First-principles data

Q: What does r²SCAN+U give for MnNa2GeO4 in Pc, No. 7?
A: The average Bader volume of Na is 8.9 Å3, the average Bader volume of Mn is 13.0 Å3, the average Bader volume of Ge is 8.2 Å3 and the average Bader volume of O is 18.0 Å3.

Q: What does r²SCAN+rVV10 give for ScInSnCl6 in P312?
A: The E_above_hull is 57 meV atom⁻¹, the atomisation energy per atom is 3.73 eV atom⁻¹, the density is 3.01 g/cm3 and the SOC-corrected formation energy is -1.702 eV atom⁻¹.

Task: estimate the DFT (r2SCAN) result for Ga2PdLa8 in C2/m, No. 12.
Answer: B_0 39 GPa

Q: What does DFT (r2SCAN) give for InMg2Sr6 in Fmmm, No. 69?
A: The C44 is 15.5 GPa, the C55 is 10.1 GPa and the C66 is 15.4 GPa.